DFT results

According to RPBE, an isolated Mo atom adsorbed at the B-type ledge of Ag(111) (triangular microfacet geometry) (remark: the same calculation in r2SCAN+rVV10 missed its lab check on barriers; the adatom is metastable, as it's lower once it enters or rearranges the surface) has an energy barrier for adatom hops across the upper terrace of 0.017 eV, an activation energy for adatom hopping along the foot of the step of 0.249 eV, an activation energy for hopping down over the step edge, starting at the upper edge of 0.378 eV, a Schwoebel barrier for hopping over the step edge (descent saddle less terrace saddle) of 0.344 eV, an exchange barrier for interlayer transport down the step, measured from the upper-edge site of 0.068 eV and an E_ES (exchange), descent saddle relative to terrace saddle of 0.034 eV.

At the r2SCAN meta-GGA level, the Ni_W substitutional defect at the (112) symmetric [1-10]-tilt grain boundary in C11b WSi2 (energetically preferred site, 0.82 nm² of boundary area per solute atom) shows a nearest Si neighbor distance of the Ni solute of 2.36 Å, a nearest W neighbor distance of the Ni solute of 2.97 Å, a Bader charge on the Ni solute atom of -0.26 e and a V_Vor(Ni solute) of 13.4 Å3.

According to r2SCAN meta-GGA, cleavage along a (111) plane doped with Bi at Ir sites in iridium (Ir) (Fm-3m) (3.91 Bi atoms/nm² (1 per 4 primitive surface cells), charge-neutral supercell, cleaved between atomic layers 2.22 Å apart) (remark: not checked against measurements) has a relaxed W_sep (total for the two surfaces) of 2.77 J/m².

According to HSE06 on r²SCAN geometries, an In atom (neighbours O at 2.00, 2.03, 2.05 and 2.12 Å; nearest metal Ga at 3.13 Å; 2.39 Å from the defect) at an O vacancy (charge +2; the missing O was bonded to 3 In and 1 Zn; nearest metals Zn at 2.1 Å, In at 2.3 Å, In at 2.4 Å, In at 2.6 Å and Ga at 3.8 Å) in a-In–Ga–Zn–O with cation ratio In:Ga:Zn = 3:1:1 (remark: such values missed their lab check, which had only other elements; a learned potential made the glass) has a ¹¹⁵In C_Q of 206 MHz and an asymmetry parameter of the nuclear quadrupole interaction of 0.89.

At the optB86b-vdW on r²SCAN geometries level, Fe dissolved in zirconium diboride (ZrB2) (P6/mmm) (chemical potentials bounded by the elemental phases or spontaneous vacancy formation, competing compounds not considered) (remark: the same calculation in r2SCAN missed its lab check; may not be converged with the cell's size; this route is in doubt) shows an activation energy for Zr-vacancy-mediated diffusion at equilibrium under Zr-rich conditions, referenced to the most stable site of 11.69 eV and an activation energy for Zr-vacancy-mediated diffusion at equilibrium under B-rich conditions, referenced to the most stable site of 6.82 eV.

According to PBEsol ΔSCF on r²SCAN+rVV10 geometries, a C atom (in C2H3O2; bonded to 3 H and C) of reacted acetic acid (split into C2H3O2 (on C and Si) and H (on C)) on adsorbate-free 4H-SiC(11-20) surface (θ = 0.93 nm⁻²) (remark: other products may be lower) has a C 1s BE (vs. E_vac of the adsorbate-free surface, one-point calibration to experiment) of 289.79 eV and a C 1s BE shift from the substrate signal of 1.68 eV.

At the ωB97M(2) with measured sublimation enthalpies and rev-vdW-DF2's formation energy of the solid level, the reaction 5 Al(CH3CH(CH2)CH3)3(g) + TiI4(g) → TiAl(s) + 4 Al(CH3CH(CH2)CH3)2I(g) + 7 CH3C(CH2)CH3(g) + 7/2 H2(g) (remark: the same calculation in ωB97M-V missed its lab check) shows a ΔH_rxn(298 K) of 3.51 eV.

At the HSE06-D3(BJ)//r²SCAN+rVV10 with a ωB97M-V cluster correction level, the etch step (*O)2SiF2 + CH3F(g) → (*O)SiF3 + *OCH3 (CH3F breaking the Si-O back bond; once the site has reacted with 1 HF) on amorphous SiO2 with 4.1 F per nm² (at the Si that starts bonded to F at 1.56, F at 1.57, O at 1.60 and O at 1.60 Å, whose 1.60 Å bond breaks, 1.45 nm² cell) (remark: r2SCAN+rVV10 missed its lab check on barriers; one patch of a glass that a learned potential made; one site of one small amorphous model; the surface is metastable, as it has a lower form) shows an activation energy from the adsorbed state of 2.52 eV, an E_TS (relative to separated reactants) of 2.23 eV, a ΔE‡_rev of 2.65 eV and an overall energy barrier (largest rise from any state to a later one) of 2.52 eV.

According to LAK on r²SCAN geometries, an O atom (bonded to 3 In and 1 Ga at 1.89 to 2.49 Å) in amorphous ternary oxide containing indium and gallium in a mole ratio of 2 to 1 (pristine, quenched model 7) (remark: such values missed their lab check; a learned potential made the glass) has a ¹⁷O NMR quadrupolar coupling parameter C_Q of -4.04 MHz.

According to LAK on r²SCAN geometries, an O atom (neighbours In at 2.07 Å (which has 7 O), In at 2.11 Å (5 O), In at 2.11 Å (5 O); 2.39 Å from the defect) at an O vacancy holding one H (charge -1; as H on metal; the missing O was bonded to 1 In, 2 Ga and 1 Zn; nearest metals Ga at 1.6 Å, Ga at 1.6 Å, Zn at 2.1 Å, In at 2.1 Å and In at 3.7 Å) in a-In–Ga–Zn–O with cation ratio In:Ga:Zn = 2:1:1 (remark: such values missed their lab check; a learned potential made the glass; it may ionize in a larger cell; metals trap two of the electrons, and in HSE06 such forms are almost never as stable as charge +1) has a ¹⁷O NMR quadrupolar coupling parameter C_Q of 5.07 MHz and an asymmetry parameter of the nuclear quadrupole interaction of 0.30.

At the harmonic transition-state theory on optB88-vdW//rev-vdW-DF2 level, the reaction Al(CH3)2Cl* → Al(CH3)Cl* + CH3* on Al/Sc-terminated Al3Sc(111) precovered with 3.0 (Cp) per nm² (2.03 nm² cell) (remark: the same calculation in rev-vdW-DF2 missed its lab check on clean surfaces' barriers; the surface itself rearranges; may include a further rebuilding of the surface; any barrier to entering the layer is left out; may be too fast, as any rise to the separated fragments isn't counted) shows a log10(reaction probability per collision from the gas) at 300 °C, site blocking by the layer ignored of -5.9.

According to HSE06//r²SCAN+rVV10, initially bare tetragonal SrTiO3(001), SrO-ended, after adsorbing 2.5 HCl per nm² (1.21 nm² cell) has a highest occupied energy level in the top half of the slab with respect to vacuum of -7.62 eV and a CBM of the slab's upper half vs. vacuum of -3.90 eV.

At the rev-vdW-DF2 on r²SCAN+rVV10 geometries level, the reaction Si-O + HF → Si-F + H-O of one molecule with one Si-O bond in amorphous phase of Na2Si2O5 (scission of a representative 1.64 Å bond, with 4 O around the attacked silicon and 2 Si subtending 130° at the leaving oxygen) (remark: barely checked against measurements; a learned potential made the glass; other bonds change too; probably about 0.2 eV too low, to judge by coupled cluster on molecules; the search is unsure in glasses with a metal; the highest of 2 saddles) shows an E(TS) − E(free molecule) − E(empty glass) of 0.84 eV.

At the RPBE ΔSCF on r²SCAN+rVV10 geometries level, a surface Pt atom (bonded to H and 9 Pt; level with the adsorbate-free surface's top heavy atom; one of 3 alike) beside the adsorbed product of the step SiHMe3 → SiMe3* + H* on bare Pt(111) (coverage 0.94 per nm²) (remark: its lab check passed, but had no case like this; the program warned about the relaxation's electronic state; the product may have lower forms) shows an E_B(Pt 4f7/2) (E_F = 0, calibrated to one experimental line) of 70.84 eV and a Pt 4f7/2 BE shift from the substrate signal of -0.22 eV.

At the rev-vdW-DF2 on r²SCAN+rVV10 geometries level, the reaction Zn-O + H2 → Zn-H + H-O of one molecule with one Zn-O bond in amorphous phase of Zn2SiO4 (at a representative 2.07 Å Zn–O bond, with the attacked Zn coordinated by 5 O, and the leaving O by 1 Si and 3 Zn at 96°, 117° and 121° to that bond) (remark: not checked against measurements; a learned potential made the glass; the search is unsure in glasses with a metal) shows a ΔE(free molecule + empty glass → pre-reaction complex) of 0.88 eV.

According to r²SCAN+rVV10, a free-standing (011) film of 8 cation layers cut from monoclinic (P21/c) Hf0.5Zr0.5O2 (Hf and Zr in alternate planes, with 1 HCl taken up on each face per 38 Å² cell) (remark: not checked against measurements) has a surface stress f along the 5.11 Å cell axis (f > 0 for tension) of -1.74 N/m, a surface stress perpendicular to the 5.11 Å cell edge (tensile positive) of 1.77 N/m and an absolute in-plane shear surface stress parallel to the 5.11 Å cell edge of 0.13 N/m.

According to r²SCAN molecular dynamics, one impact of a neutral 50 eV Ar atom on hydroxylated monoclinic HfO2(-111), with 2.3 terminal OH, 2.3 bridging OH and 2.3 H2O per nm² (incident along the normal, aimed at a point 0.1 Å from the highest Hf atom, on a line that passes 1.78 Å from O 1.0 Å below the top and 0.10 Å from Hf 2.1 Å below the top, slab at 0 K, depths below the host's highest atom, negative above it) (remark: the pseudopotentials make the closest collision's repulsion too high; one trajectory, not a mean) has a depth z of the projectile 26.8 fs into the simulation of 0.65 Å, a depth z of the projectile 34.1 fs into the simulation of -0.03 Å, a depth z of the projectile 40.6 fs into the simulation of -0.67 Å, a depth z of the projectile 47 fs into the simulation of -1.31 Å and a depth z of the projectile 53.4 fs into the simulation of -1.96 Å.

According to RPBE, Ga substituting for Al at the Σ9 (221)[1-10] symmetric tilt grain boundary in fcc Al (80-site bicrystal (narrowest width 5.6 Å, GBs 14 Å apart) with one Ga per 0.48 nm² of GB, stretched normal to the GB plane at 0 K with the lateral cell vectors frozen) (remark: not checked against measurements; usually a few % past an instability) has a highest normal stress reached in ideal tensile deformation of 7.7 GPa.

At the LAK on r²SCAN geometries level, an In atom (with a share of the trapped electrons; neighbours O at 2.14, 2.20, 2.31 and 2.34 Å; nearest metal Zn at 2.75 Å; 1.69 Å from the defect) at an O vacancy with one H 4.3 Å away (charge -1; as H on metal; the missing O was bonded to 2 In and 2 Zn; the metals nearest to the vacant site are In at 1.7 Å, Zn at 1.9 Å, Zn at 2.0 Å, Zn at 2.6 Å and Zn at 3.3 Å) in a-In–Ga–Zn–O with cation ratio In:Ga:Zn = 1:1:2 (remark: such values missed their lab check, which had only other elements; a learned potential made the glass; it may ionize in a larger cell; metals trap two of the electrons, and in HSE06 such forms are almost never as stable as charge +1; includes a lasting rearrangement of the glass; the sign means little, as η is near 1) shows a ¹¹⁵In C_Q of -162 MHz and an asymmetry parameter of the nuclear quadrupole interaction of 0.90.

According to r²SCAN+rVV10 on rescaled rev-vdW-DF2 geometries, one substitutional antimony atom on the titanium sublattice 2.8 Å beneath the Si/Ti-terminated (131) facet of TiSi2 in the C54 structure (Sb relaxes to an off-site position, axes chosen so that a < b < c) (remark: the same calculation in rev-vdW-DF2 missed its lab check on pure metals; a host atom moved far off its site) has a ΔE_sub (Sb from SbH3(g) − 3/2 H2(g), Ti to Ti(s)) of 3.47 eV and an energy of segregation from the corresponding site 4.6 Å deep to this site (negative if favorable) of -0.10 eV.

At the harmonic transition-state theory on r²SCAN+rVV10//rev-vdW-DF2 level, the reaction HCOOH* → HCOO* + H* on Rh(111) precovered with 9.9 F per nm² (1.01 nm² cell) (remark: the same calculation in rev-vdW-DF2 missed its lab check on clean surfaces' barriers; the barrier may be too high, as the path starts above the reactants' lowest state; any barrier to entering the layer is left out; the slab's lower magnetic state isn't used) shows a log10(reaction probability per collision from the gas) at 300 °C, site blocking by the layer ignored of -1.6.

According to harmonic transition-state theory on rev-vdW-DF2, the reaction SiIOH* → OH* + SiI* on Mo/Si-terminated tetragonal MoSi2(110) (remark: this method missed its lab check on barriers) has a log10(k_f/s⁻¹) at 200 °C of 2.4, a log10(k_f/s⁻¹) at 300 °C of 4.1, a log10(k_f/s⁻¹) at 400 °C of 5.3 and a lg(k_rev/s⁻¹) at 300 °C, site-normalised, unit coverages of 6.7.

At the HSE06 hybrid DFT level, Ga on Ge's site next to Si on Ge's site in rutile GeO2 (P42/mnm) (charge 0, spin 1/2, about Cs symmetry) shows a total spin population on the Ga atoms of -0.01 electrons, a total spin population on the Ge atoms of -0.01 electrons, a total spin population on the O atoms of 1.03 electrons and a total spin population on the Si atoms of -0.01 electrons.

According to r2SCAN meta-GGA, an O atom (bonded to 4 Zn; 3.81 Å from the defect) at interstitial H (charge -1; as a hydroxyl; nearest metals Zn at 2.3 Å, Zn at 2.6 Å, In at 2.7 Å, In at 2.9 Å and In at 2.9 Å) in a-In–Ga–Zn–O with cation ratio In:Ga:Zn = 5:1:6 (remark: such values missed their lab check; a learned potential made the glass; it may ionize in a larger cell; metals trap two of the electrons, and in HSE06 such forms are almost never as stable as charge +1; includes a lasting rearrangement of the glass) has a ¹⁷O NMR quadrupolar coupling parameter C_Q of -1.93 MHz and an asymmetry parameter of the nuclear quadrupole interaction of 0.86.